| formula | space group | case | method | Bader charge of B [e] | Bader volume of B [Å³] |
|---|---|---|---|---|---|
| TaN | No. 189 | V_N–B complex, B next to 5 Ta | r2SCAN | -1.39 | 10.6 |